r²SCAN run on hexagonal La₂O₃, germanium atom occupying a lanthanum lattice site adjacent to a fluorine atom occupying an oxygen lattice site (GeLa–FO) (remark: the host may rearrange around F_O–Ge_La(-2)) finished: pair binding energy (positive = bound) for F_O[+1] + Ge_La[−3] ⇌ (F_O-Ge_La)[−2] = 0.63 eV
HSE06 run on wurtzite GaN (space group P6₃mc), beryllium in an interstitial position adjacent to an iron atom occupying a gallium lattice site (Beᵢ–Fe_Ga) finished: pair binding energy (positive = bound) for Fermi level at the valence band maximum = 0.19 eV, pair binding energy (positive = bound) for Fermi level in the middle of the gap = 0.58 eV, pair binding energy (positive = bound) for Fermi level at the conduction band minimum = 1.83 eV, pair binding energy (positive = bound) for neutral pair from neutral constituents = 2.27 eV
r²SCAN run on β-Si₃N₄ (space group P6₃/m), carbon atom occupying a silicon lattice site adjacent to an aluminum atom occupying a silicon lattice site (CSi–AlSi) (remark: the host may rearrange around Al_Si–C_Si(+1)) finished: pair binding energy (positive = bound) for Al_Si[0] + C_Si[+1] ⇌ (Al_Si-C_Si)[+1] = 0.57 eV
r²SCAN run on 2H-MoS₂, missing sulfur atom adjacent to a tantalum atom occupying a molybdenum lattice site (VS–TaMo) finished: pair binding energy (positive = bound) for Ta_Mo[−1] + v_S[0] ⇌ (Ta_Mo-v_S)[−1] = 0.03 eV, pair binding energy (positive = bound) for Ta_Mo[−1] + v_S[−1] ⇌ (Ta_Mo-v_S)[−2] = -0.49 eV
HSE06 run on InGaZnO₄ (space group P2/m), tin atom occupying an indium lattice site adjacent to a nitrogen atom occupying an oxygen lattice site (SnIn–NO), alloy in an ordered configuration finished: pair binding energy (positive = bound) for N_O[0] + Sn_In[+1] ⇌ (N_O-Sn_In)[+1] = -0.63 eV, pair binding energy (positive = bound) for N_O[−1] + Sn_In[+1] ⇌ (N_O-Sn_In)[0] = 0.56 eV
r²SCAN run on ordered Hf₀.₅Zr₀.₅O₂ (space group Pc), silicon atom occupying a hafnium lattice site adjacent to a fluorine atom occupying an oxygen lattice site (SiHf–FO), alloy in an ordered configuration (remark: some electrons of F_O–Si_Hf(-2) may be the host's own; some electrons of Si_Hf(-2) may be the host's own) finished: pair binding energy (positive = bound) for F_O[0] + Si_Hf[−2] ⇌ (F_O-Si_Hf)[−2] = 0.88 eV
HSE06 run on 4H-SiC, hydrogen in an interstitial position adjacent to a sulfur atom occupying a carbon lattice site (Hᵢ–S_C) (remark: S_C–H_i(+3) is lower with its parts further apart) finished: pair binding energy (positive = bound) for Fermi level at the valence band maximum = -0.78 eV
PBE0 run on β-Ga₂O₃ (space group C2/m), titanium atom occupying a gallium lattice site adjacent to a nitrogen atom occupying an oxygen lattice site (TiGa–NO) (remark: N_O–Ti_Ga(+5) may not be converged; the host may rearrange around N_O–Ti_Ga(+5)) finished: pair binding energy (positive = bound) for N_O[+4] + Ti_Ga[+1] ⇌ (N_O-Ti_Ga)[+5] = -1.97 eV
HSE06 run on monoclinic HfO₂ (space group P2₁/c), lanthanum atom occupying a hafnium lattice site adjacent to a calcium atom occupying a hafnium lattice site (LaHf–CaHf) (remark: the host may rearrange around Ca_Hf–La_Hf(0); the host may rearrange around Ca_Hf(0)) finished: pair binding energy (positive = bound) for Ca_Hf[0] + La_Hf[0] ⇌ (Ca_Hf-La_Hf)[0] = 0.89 eV
r²SCAN run on 2H-AlN, yttrium atom occupying an aluminum lattice site adjacent to a germanium atom occupying an aluminum lattice site (YAl–GeAl) (remark: the host may rearrange around Ge_Al–Y_Al(-1)) finished: pair binding energy (positive = bound) for Ge_Al[−1] + Y_Al[0] ⇌ (Ge_Al-Y_Al)[−1] = 0.37 eV
HSE06 run on rhombohedral LaAlO₃ (space group R3̄c), missing oxygen atom adjacent to a magnesium atom occupying an aluminum lattice site (VO–MgAl) finished: pair binding energy (positive = bound) for neutral pair from neutral constituents = 3.95 eV
HSE06 run on alpha-Al₂O₃, hydrogen in an interstitial position adjacent to a nitrogen atom occupying an oxygen lattice site (Hᵢ–N_O) (remark: N_O–H_i(+4) may not be converged; the host may rearrange around N_O–H_i(+4)) finished: pair binding energy (positive = bound) for N_O[+3] + Hᵢ[+1] ⇌ (N_O-Hᵢ)[+4] = -0.89 eV
HSE06 run on sinoite (Si₂N₂O), fluorine atom occupying an oxygen lattice site adjacent to an aluminum atom occupying a silicon lattice site (FO–AlSi) finished: pair binding energy (positive = bound) for Fermi level at the valence band maximum = 0.74 eV, pair binding energy (positive = bound) for Fermi level in the middle of the gap = 1.57 eV, pair binding energy (positive = bound) for Fermi level at the conduction band minimum = -0.43 eV
PBE0 run on alpha-quartz SiO₂, magnesium atom occupying a silicon lattice site adjacent to a carbon atom occupying an oxygen lattice site (MgSi–CO) (remark: C_O–Mg_Si(-4) may not be converged) finished: pair binding energy (positive = bound) for C_O[−2] + Mg_Si[−2] ⇌ (C_O-Mg_Si)[−4] = -3.93 eV
HSE06 run on bixbyite In2O3 (space group Ia-3), C on O's site next to Ga on In's site finished: pair binding energy (positive = bound) for C_O[+2] + Ga_In[0] ⇌ (C_O-Ga_In)[+2] = 1.16 eV
HSE06 run on zinc-blende Si₀.₅Ge₀.₅, antimony atom occupying a silicon lattice site adjacent to an arsenic atom occupying a silicon lattice site (SbSi–AsSi), alloy in an ordered configuration finished: pair binding energy (positive = bound) for Fermi level at the valence band maximum = -0.29 eV, pair binding energy (positive = bound) for Fermi level in the middle of the gap = -0.29 eV, pair binding energy (positive = bound) for Fermi level at the conduction band minimum = -0.11 eV, pair binding energy (positive = bound) for neutral pair from neutral constituents = -0.11 eV